{"formula": "an extra Cl atom in amorphous Al60Ti40", "case": "mean over cells", "xc": "r2SCAN", "remark": "not checked against measurements; a site's energy may be too low, if the glass itself settled; a most stable site has a host atom moved to another place, and a lower one may have been missed; the glass itself settled at a site, which makes this unsure; a learned potential made the glass", "ΔE_ZPE for the solution energy at the most stable site from Cl2(g) [eV]": 0.03}